DFT results

Within r2SCAN+U+rVV10, MnTlLi2Cl6 (P-1) is found to have an electron effective mass of 1.70 m_e.

ZrBa2Se4 (I4/mmm) was studied in r2SCAN+rVV10, where its nearest neighbours (Zr–Se) equals 2.58 Å and its nearest neighbours (Ba–Se) equals 3.17 Å.